First-principles data

According to LDA on r2SCAN+rVV10 geometries, the 4-cation-layer rutile (P42/mnm) TiO$_{2}$(110) slab in vacuum (2×1 cell of area 38 Å², 2 O added to each side in a peroxo configuration) (remark: not checked against measurements; these methods wrongly put other TiO2 phases below rutile) has an energy relative to the bulk rutile (P42/mnm) phase and free O2 at 0 K of 323.7 meV per cation.